Computed values

* AlB2-type CrB<sub>2</sub> [P6/mmm, #191], +1.5% shear deformation between [1-100] and [11-20]: MACE-MPA-0 (machine-learned potential) (remark: without LO-TO splitting) highest optical phonon frequency at Γ 929 cm-1